Simulation summary

| Crystal | Space group | System | Functional | Remark | EA [eV] |
|---|---|---|---|---|---|
| WMoTe₂S₂ | - | atomically thin sheet | GGA-PBE | - | 3.7 |
| tetragonal lithium tetrathiophosphate (Li₃PS₄) | I-42m | (100) face, t_film = 11.1 Å | PBE0@PBE | - | 2.6 |
| (001) scheelite strontium tungsten oxide surface | I4₁/a | t_film = 11.8 Å | HSE06@PBE | - | 2.2 |
| monoclinic bismuth(III) bromide (BiBr₃) | C2/m | atomically thin sheet, 1 layer thick | PBE+D3(BJ) | - | 4.2 |
| β-GaS | P63/mmc | sheet, 2 layers | PBEsol+D3(BJ) | - | 3.9 |
| zinc tungsten oxide (ZnWO₄) | - | slab model of the (001) surface, film thickness ~7 Å | GGA-PBEsol | - | 5.4 |
| moly disulfide (MoS₂) | - | Mo_{S}⁰ in a sheet, periodic cell with 36 atoms | HSE06@PBE | doubtful | 3.9 |
| (010) monoclinic CdZnTe₂ surface | Cm | t_film = 6.6 Å | GGA-PBE | - | 3.5 |
| (100) orthorhombic perovskite calcium zirconium trioxide surface | - | t_film = 8.7 Å | GGA-PBE | - | 2.3 |
| (11-20) trigonal CdHgBe₂S₄ surface | P3m1 | t_film = 7.5 Å | PBE0@PBE | - | 3.3 |
| (010) monoclinic Cd₃Zn₂S₅ surface | Cm | t_film = 8.1 Å | HSEsol | - | 3.9 |
| Si₃As₂P | - | atomically thin sheet | LDA | - | 4.2 |
| orthorhombic sodium nitrite (NaNO₂) | Imm2 | (010) face, t_film = 8.1 Å | LDA | - | 4.7 |
| SrCaTe2 | P4/mmm | (110) surface, 12.9 Å film | LAK | - | 2.5 |
| Zr₄S₄Te₃Se | - | atomically thin sheet | GGA-PBE | doubtful | 4.9 |
| (110) antifluorite disodium telluride surface | - | t_film = 10.2 Å | HSE06@PBE | - | 2.3 |
| rhombohedral InGaSeTe | R3m | atomically thin sheet, 1 layer thick | LDA | doubtful | 3.8 |
| (001) orthorhombic KNa₂AuO₂ surface | Pnnm | t_film = 5.9 Å | GGA-PBE | - | 2.3 |
| rhombohedral GeSb₂Se₂Te₂ | R3m | atomically thin sheet, 1 layer thick | HSE | doubtful | 5.0 |
| CdI2-type MgI2 | P-3m1 | sheet, 4 layers | HSE06@PBE | - | 2.4 |
| MgZnO2 | P3m1 | (11-20) surface, 8.2 Å film | PBE0@PBE | - | 3.1 |
| Zr3TiSe8 | Pmm2 | sheet, 2 layers | PBE+D3(BJ) | doubtful | 5.3 |
| rhombohedral BiSbSe₂Te | R3m | atomically thin sheet, 3-layer | PBE+D3(BJ) | - | 4.7 |
| (11-20) rhombohedral CdSnSbBi surface | R3m | t_film = 4.7 Å | PBE+D3(BJ) | - | 3.9 |